Calculated properties

SnF4(001) (I4/mmm) grown on CdBr2(0001) (P6_3mc) [4H polytype]; r²SCAN+rVV10; separation work 0.125 J/m2; shortest distance across the interface 3.00 Å; interface dipole (ID) -0.0178 eV
CoPt(001) (P4/mmm) grown on SrO(100) (Fm-3m); r²SCAN+rVV10 (remark: this method failed a lab check: work of separation); separation work 1.09 J/m2